DFT results

compound; space group; system; functional; remark; result
bare Ru(0001); -; "(cyclopentadienyl)tris(dimethylamido)hafnium adsorbed on a full inhibitor layer of CF3COOH (bound by CF3COOH → C2O2F3* + ½ H2; 6.3 per nm²), less one molecule per cell,, 1.57 nm² cell, gas at 10 Pa"; transition-state theory on r2SCAN+rVV10; "not checked against measurements; the adsorbed precursor is ionized, so this holds only at about one per cell; with estimated vibrations"; log10 θ_eq of the intact molecule at 250 °C, neglecting reactions -7.2
V_O defect in amorphous InGaZnO4 with a low density of 4.75 g/cm³; -; -; DD-PBE0 + transition-state theory with r2SCAN prefactors; "a learned potential made the glass; not checked against measurements"; standard deviation across samples of the Arrhenius activation energy of defect diffusion, charge state +2, 100 to 400 °C 0.19 eV
Si; No. 227; Al solute atom at an Si lattice site, coherent TB on (111),, defect charge 0, associated carrier present (high-doping regime), vs. its site in the bulk; r2SCAN (VASP); not checked against measurements; "site energy ΔE in a hexagonal (ABA) stacking environment, 1.2 Å from the central plane of the planar defect -0.063 eV; segregation energy in a cubic-stacked layer 2.0 Å from the fault centre -0.055 eV; segregation energy in a cubic-stacked layer 4.3 Å from the fault centre -0.014 eV; segregation energy in a cubic-stacked layer 5.1 Å from the fault centre -0.009 eV; segregation energy in a cubic-stacked layer 7.5 Å from the fault centre -0.001 eV"
bare β-Si3N4(0001); -; "O atom (bonded to H and C; donating an H bond to O) of intact adsorbed acetylacetone (enol), coverage 0.67 per nm²"; r2SCAN+rVV10; "the surface is metastable, as it has a lower form; at best metastable, as a reacted form is lower"; "bond length d(O-H) 1.03 Å; bond length d(O-C) 1.28 Å; donated H-bond length (H···O) 1.50 Å; z coordinate relative to the highest non-hydrogen atom of the slab without adsorbate 2.1 Å"
fluorinated monoclinic HfO2(-111), with 18.3 F per nm²; -; one impact of a neutral 35 eV Ar atom, incident along the normal, aimed at a point 0.1 Å from the highest Hf atom, on a line that passes 0.54 Å from F 1.8 Å above the top and 0.10 Å from Hf at the top, slab at 0 K, depths below the host's highest atom, negative above it; r2SCAN molecular dynamics; one trajectory, not a mean; "instantaneous slab kinetic energy (t = 214.7 fs) 10.39 eV; instantaneous slab kinetic energy (t = 298.1 fs) 9.22 eV"
Si4O5N2 with an amorphous structure; -; reaction Si-O + H2O → Si-OH + H-O of one molecule with one Si-O bond, one representative site, d(Si–O) = 1.61 Å, ∠Si–O–Si = 149°, attacked Si bound to 3 O + 1 N, leaving O to 2 Si; transition-state theory on r2SCAN+rVV10; "not checked against measurements; a learned potential made the glass; may be several orders of magnitude too high; no tunnelling or back reaction"; "decadic logarithm of the rate coefficient in s⁻¹ for a molecule in the site neighbouring the bond at 25 °C -21.5; log10(r/s⁻¹) for the per-bond rate r at 25 °C and an equilibrium gas pressure of 1 bar -27.1"
wurtzite AlN with 16.7% Ca and 16.7% Ge on the cation sublattice; -; zero stress, one Al32Ca8Ge8N48 special quasirandom structure (SQS), single-domain; r2SCAN+rVV10; this method missed its lab check; "piezoelectric charge constant d33 5.7 pm/V; piezoelectric charge constant d31 -2.6 pm/V; piezoelectric charge constant d15 -4.1 pm/V; film piezoelectric modulus d33,f under substrate clamping, along c 3.94 pm/V"
the reaction MoO2Br2* + H* → MoO2Br* + HBr* on Mo(321); -; -; RPBE//rev-vdW-DF2; this method puts whole depositions too far uphill; ΔE_rxn (species adsorbed separately) 2.09 eV
GaN(10-10), with one OH on each top Ga and one H on each top N; -; etch step *Ga + *OH + HBr(g) → *Ga-Br + H2O(g) (HBr turning OH into H2O), 0.99 nm² cell; rev-vdW-DF2//r2SCAN+rVV10; not checked against measurements; "E(separated products) − E(separated reactants) -0.66 eV; E(adsorbed products) − E(separated reactants) -1.30 eV; desorption energy E_des of the volatile product 0.64 eV"
gaseous Si(allyl)F3; -; name: (allyl)trifluorosilane; B2GP-PLYP-D3(BJ)//ωB97X-D3(BJ); "not checked against measurements; the ion is at best metastable"; "electron affinity E(optimized neutral) − E(optimized anion) -0.85 eV; vertical detachment energy of the anion 2.51 eV"
isolated system of one neutral zirconium atom and one neutral technetium atom; -; most stable electronic state found within the spin-unrestricted approach; scalar-relativistic PBE0; unlike r2SCAN's; N_α − N_β at R = 0.4 Å 3
polar Pca2₁ phase of HfO2 with 6.25 cat.% Y and compensating vacancies on 1.56% of O sites; -; one Hf30Y2O63 quasi-random supercell as a single-domain (111) film, equibiaxial strain of -2%, Voigt axes set with 1 on the long axis and 3 on the polarization vector counted from the fluorite structure; PBEsol; not checked against measurements; "elastic stiffness C11 411 GPa; elastic stiffness C22 395 GPa; elastic stiffness C33 388 GPa; elastic stiffness C23 140 GPa; elastic stiffness C13 141 GPa; elastic stiffness C12 176 GPa"
the gas-phase reaction cyclo[CH(CH3)CH2CH2CH2CH2CH2] → cyclo[C(CH3)CH2CH2CH2CH2CH2] + H; -; -; a collision-limit estimate on r2SCAN-D4//PBE0-D3(BJ) with Lindemann falloff; not checked against measurements; log10(k_max / s⁻¹) at 300 °C in 100 Pa N2, with k_max an upper bound on the rate constant -17.0
amorphous indium gallium zinc oxide with an atomic ratio of In:Ga:Zn = 2:1:1; -; O atom (bonded to 2 In and 1 Ga at 1.87 to 2.16 Å), melt-quench model no. 5, without defects; HSE06 on r2SCAN geometries; "such values missed their lab check; a learned potential made the glass"; ¹⁷O quadrupolar coupling constant C_Q 4.70 MHz
gaseous ZrS; -; name: zirconium monosulfide; ωB97M-V without VV10//ωB97X-D3(BJ); "not checked against measurements; a ground state's spin is unsure; spin-contaminated"; mean static electronic polarisability 17.8 Å^3
near-interface Ga dangling bond with three N back-bonds at Al2O3/Al0.25Ga0.75N(0001); -; 0.9 Å into the Al0.25Ga0.75N from interface 1, the Ga face, (0001), of Al0.25Ga0.75N against Al2O3, total charge 0, reaction: Ga-H + HF → Ga-F + H2; r2SCAN+rVV10; "one path at one site in one model; an end point may not be fully relaxed; the products have a lower arrangement; not checked against measurements"; "backward barrier 0.83 eV; ΔE_rxn -0.58 eV"
Co; P63/mmc; interstitial H, ferromagnetic, most stable site, H next to 6 Co; RPBE; -; "H Bader charge -0.29 e; volume of the H atom's Bader basin 2.8 Å^3; H magnetic moment 0.02 μB; net magnetic moment change vs. the perfect lattice -0.5 μB"
ScSi (001); No. 63; axes: 4.0 × 9.9 × 3.7 Å; r2SCAN+rVV10//rev-vdW-DF2; not checked against measurements; WF 3.76 eV
rupture of the Si–O bond of the HSQ model compound SiH2(OSiH3)–OSiH3 by the combined action of HF and H3O⁺ in aqueous media; -; explicit solvation by 3 extra waters, 1 molar etchant in preassociated form, associative channel; ωB97M-V/C-PCM//B3LYP-D4; "this method missed its lab check; the change with temperature is unreliable"; log10(k_Eyring/s⁻¹) per bond at 80 °C with 1 mol/L pre-associated etchant 0.1
amorphous indium gallium zinc oxide with an atomic ratio of In:Ga:Zn = 5:1:6; -; "Zn atom (with a share of the trapped electrons; neighbours O at 1.92, 2.03 and 2.11 Å; nearest metal In at 2.56 Å; 1.76 Å from the defect) at an O vacancy holding one H (charge -1; as H on metal; the missing O was bonded to 2 In and 2 Zn; nearest metals Zn at 1.8 Å, In at 2.0 Å, Zn at 2.3 Å, In at 2.7 Å and In at 3.7 Å)"; HSE06 ΔSCF on r2SCAN geometries; "not checked against measurements; a learned potential made the glass; it may ionize in a larger cell; metals trap two of the electrons, and in HSE06 such forms are almost never as stable as charge +1; without the cell's charged background, about 0.2 eV higher per unit of positive charge"; E_B(Zn 2p) − ⟨E_B(Zn 2p, defect-free film)⟩ -0.28 eV
Al(N(CH3)2)2(EtCp) adsorbed on Al-terminated RuAl(100); -; -; r2SCAN+rVV10//rev-vdW-DF2; the same calculation in rev-vdW-DF2 missed its lab check on binding energies; "Gibbs adsorption energy within the harmonic approximation at 200 °C and 10 Pa -1.54 eV; Gibbs adsorption energy within the harmonic approximation at 300 °C and 10 Pa -1.17 eV; Gibbs adsorption energy within the harmonic approximation at 400 °C and 10 Pa -0.81 eV"
amorphous silicon oxycarbide with 9% C and no H (modelled as Si42C10O64); -; reaction Si-O + HCl → Si-Cl + H-O of one molecule with one Si-O bond, at one 1.67 Å bond picked as typical, with the attacked Si bonded to 3 O and 1 C, and the leaving O to 2 Si at an angle of 131° to the bond; PBE0-D3(BJ) on r2SCAN+rVV10 geometries; "the same calculation in r2SCAN+rVV10 missed its lab check on reaction energies; the glass is a bond-switching model"; energy of reaction from the separated gas molecule and glass, negative when energetically favored 0.16 eV
zinc-blende GaP; F-43m; vacancy of P, charge +1; r²SCAN; the vacancy's electrons may be shared out unevenly; "average Bader charge of 2 Ga atoms 2.1 Å from the defect center 0.52 e; net Bader charge of one gallium atom located 2.6 Å from the centre of the defect 0.69 e; net Bader charge of one gallium atom located 2.7 Å from the centre of the defect 0.72 e; average Bader charge of 2 P atoms 3.7 Å from the defect center -0.78 e; average Bader charge of 5 P atoms 3.8 Å from the defect center -0.78 e; average Bader charge of 5 P atoms 3.9 Å from the defect center -0.78 e"
thermal ALD of Mo3Si on Si-terminated Mo3Si(110) from MoO2Cl2, then SiH4, then H2; -; doses: 10 Pa for 2 s then 100 Pa for 10 s then 100 Pa for 10 s, with 5 s purges; a mean-field microkinetic model on rev-vdW-DF2 (worse than guessing on published processes); "this model missed its lab check; some by-products' volatility is assumed; saturation is unsure, as dense layers rebuild the surface; self-limited growth, off the film's composition, with solid SiO2 favoured; the amount may depend on the film's assumed reach"; "net growth per cycle (GPC) of Mo at 400 °C 5.8 atoms/nm²; net growth per cycle (GPC) of Si at 400 °C 12 atoms/nm²"
Ca3Ir4Ge4; I-43m; r2SCAN structure; r²SCAN; -; "areal ballistic conductance for transport normal to the (001) plane 0.244 ×10¹⁵ S/m²; areal ballistic conductance for transport normal to the (110) plane 0.245 ×10¹⁵ S/m²; areal ballistic conductance for transport normal to the (111) plane 0.248 ×10¹⁵ S/m²"
α-quartz SiO2; P3221; As on Si's site next to F on O's site, charge -1, spin 1/2, about C1 symmetry, nucleus: As with 3 O at 1.83 to 2.04 Å, part of the defect and with the most spin; DD-PBE0 on HSE06 geometries; "this charge is never the stable one; the isotropic part lacks core polarization"; "isotropic hyperfine coupling to arsenic-75 290 MHz; axial component T of the As-75 hyperfine tensor (A∥ = a_iso + 2T) 300 MHz"
unpassivated NiO(100) surface; -; reaction Ni* + NbCl5(g) → [1 Nb in Ni's place, with 3 Cl adsorbed]* + NiCl2(g) at a top Ni atom (originally bonded to 5 O), surface area of 1.38 nm² per cell; r2SCAN+rVV10; not checked against measurements; calculated reaction energy of the conversion reaction -1.70 eV
amorphous indium gallium zinc oxide with an atomic ratio of In:Ga:Zn = 1:3:6; -; "O atom (bonded to 1 Ga and 2 Zn; 2.50 Å from the defect) at an O vacancy holding one H (charge -1; as H on metal; the missing O was bonded to 1 In, 2 Ga and 1 Zn; nearest metals Ga at 1.7 Å, Ga at 1.7 Å, Zn at 1.9 Å, In at 2.6 Å and Ga at 3.2 Å)"; LAK on r2SCAN geometries; "such values missed their lab check; a learned potential made the glass; metals trap two of the electrons, and in HSE06 such forms are almost never as stable as charge +1"; ¹⁷O quadrupolar coupling constant C_Q 4.60 MHz
SrHg; Pm-3m; r2SCAN structure; PBEsol + Boltzmann transport with a constant relaxation time; the same calculation in r2SCAN missed its lab check on Hall coefficients for a constant mean free path; ordinary Hall coefficient R_0 in the weak-field limit at 295 K (negative for electron-like carriers) 0.475 ×10⁻¹⁰ m³/C
B-Ta2O5; No. 15; iron in an interstitial position; DD-RSH-CAM; "a lower state may be missing; a further charge may be stable; this method missed its lab check"; lowest stable charge state 0.00 e
bare copper(111); -; "RuO4 adsorbed on a full inhibitor layer of pyridine (bound by pyridine → C5H4N* + ½ H2; 4.7 per nm²), 1.48 nm² slab cell, gas phase at 10 Pa"; transition-state theory on r2SCAN+rVV10; "not checked against measurements; the inhibitors move aside, over an unknown barrier; with estimated vibrations"; log10 θ_eq of the intact molecule at 250 °C, neglecting reactions 0.0
cleavage of the Si-N bond in Si(NH2)2F-NHSiH3 (a Si3N4 model cluster) by aqueous F⁻; -; associative pathway, second alternative to the lowest one located, 4 additional explicit waters, etchant concentration 1 mol/L; PBE0-D3(BJ)/SMD//B3LYP-D4; "this method missed its lab check; ωB97M-V's Si-N barriers are far below those from measured etch rates"; Gibbs free energy barrier at 25 °C (largest rise from the reactants or any preceding minimum) 85.3 kJ mol⁻¹